| compound | space group | case | functional | remark | result |
|---|---|---|---|---|---|
| bare Co(0001) | - | C atom (bonded to 3 H and C) of intact adsorbed Pt(MeCp)Me3, coverage 1.19 per nm² | r2SCAN on r2SCAN+rVV10 geometries | at best metastable, as a reacted form is lower | initial-state Bader charge of C (no core hole) 0.07 e; C Bader charge (core-hole state, incl. hole charge) -1.15 e; adsorbate Bader electron gain in the core-hole state (overstates charge transfer) 0.53 |
| pristine rhodium (111) substrate | - | C atom (in C8H13Pt; bonded to 3 H and Pt; C-Pt 2.05 Å) of the adsorbed product of the step Pt(MeCp)Me3 → Pt(MeCp)Me2* + Me*, adsorbed at an areal density of 1.01/nm² | r2SCAN on r2SCAN+rVV10 geometries | the product may have lower forms | initial-state Bader charge of C (no core hole) -0.08 e |
| (101) face of alpha-cristobalite SiO2 carrying 4.9 hydroxyls per square nanometre as single silanols | - | C atom (in C2H6NSb; bonded to 3 H and N; one of 2 alike) of the adsorbed product of the step O-Sb(NMe2)2* + H → O-Sb(NMe2)* + HNMe2 (earlier: Sb(NMe2)3 binds at O-H and loses NMe2 as HNMe2), adsorbed at an areal density of 0.61/nm² | r2SCAN on r2SCAN+rVV10 geometries | the product may have lower forms; less sure, as electrons probably drifted into a level that the hole pulls down | C Bader charge (core-hole state, incl. hole charge) -0.73 e; adsorbate Bader electron gain in the core-hole state (overstates charge transfer) 0.09 |
| 0.25 ML O(hcp)/Ru(0001)-(2×2) | - | C atom (in C2H6In; bonded to 3 H and In; one of 2 alike) of the adsorbed product of the step InMe3 → InMe2* + Me*, adsorbed at an areal density of 0.99/nm² | r2SCAN on r2SCAN+rVV10 geometries | the product may have lower forms | initial-state Bader charge of C (no core hole) -0.39 e; C Bader charge (core-hole state, incl. hole charge) -1.22 e; adsorbate Bader electron gain in the core-hole state (overstates charge transfer) 0.51 |
| Si0.5Ge0.5(100)-p(2×2) (clean, asymmetric-dimer model) | - | C atom (bonded to H and 2 C; one of 5 alike) of intact adsorbed aniline, adsorbed at an areal density of 0.82/nm² | r2SCAN on r2SCAN+rVV10 geometries | one random arrangement of the alloy | initial-state Bader charge of C (no core hole) 0.02 e; max–min spread in initial-state C 1s chemical shifts among like atoms 0.19 eV |
| 4H-SiC | P63mc | F on C's site next to Mg on Si's site, 4H polytype, charge +1, on the Si site with 4 C at 1.88 to 1.89 Å and the C site with 4 Si at 1.88 to 1.90 Å, atom: C with 3 Si at 1.81 to 1.83 Å and 1 Mg at 2.05 Å, 2.1 Å from the defect | r2SCAN | - | ground-state partial charge on carbon from Bader analysis -2.75 e; Δq_Bader(C) relative to the pristine bulk -0.02 e |
| hydroxylated monoclinic ZrO2(-111) surface (4.5 bridging OH/nm²) | - | C atom (in C7H12NZr; bonded to 3 H and N; one of 2 alike) of the adsorbed product of the step O-Zr(C5H5)(NMe2)2* → O-ZrH(C5H5)(NMe2)* + MeN=CH2 (earlier: ZrCp(NMe2)3 binds at O-H and loses NMe2 as HNMe2), adsorbed at an areal density of 0.75/nm² | r2SCAN on r2SCAN+rVV10 geometries | the product may have lower forms | initial-state Bader charge of C (no core hole) 0.35 e; C Bader charge (core-hole state, incl. hole charge) -0.76 e; adsorbate Bader electron gain in the core-hole state (overstates charge transfer) 0.15 |
| β-Ga2O3 | C2/m | C on O's site next to S on O's site, charge 0, on the O site with 3 Ga at 1.84 to 1.94 Å, atom: C with 1 S at 1.78 Å and 3 Ga at 1.93 to 1.98 Å, part of the defect | r2SCAN | - | ground-state partial charge on carbon from Bader analysis -1.11 e |